Calculated properties

Q: What does PET-OMat-S+D3(BJ) (machine-learned potential) give for trigonal ZnGeN2 (space group P3m1)?
A: The ΔE (vs. Pna21 phase) is 187.4 meV per atom.

Q: What does MS2 give for quartz (SiO2) (space group P3221) (remark: doubtful: it includes the strain energy of another functional's geometry)?
A: The ΔE (vs. Pna21 phase) is -1.65 meV per atom.